When a neutral Mn vacancy defect in CsCl-type MnHg (in the manganese-rich limit, using a cell of 32 atoms) is calculated with DFT-r2SCAN (remark: doubtful: it includes the strain energy of another functional's geometry), the formation enthalpy is 0.1 eV.